According to r2SCAN, MgTa2S4 (Imm2, #44) (under 8 GPa) has a volume of 17 Å³ per atom.
At the PET-MAD-S 1.6 (machine-learned potential) level, ZrIrSb (P-62m) shows a volume of 19 Å³ per atom.
At the r2SCAN level, Nb7Ge (I4/mmm, #139) shows a volume of 18 Å³ per atom.
According to PBEsol, Tl2MgH4 (I4/mmm, #139) has a volume of 15 Å³ per atom.